DFT results

| Formula | Space group | Case | Functional | Computed E_g [eV] |
|---|---|---|---|---|
| Ga4As2BiP | No. 82 | -0.8% biaxial strain in the (110) plane | HSE12s | 0.8 |